Simulation summary

formula, space group, theory, states at the Fermi level per eV per atom of its element (Sc 3d)
Mg12Sc, "I4/mmm, tetragonal", r²SCAN, 1.59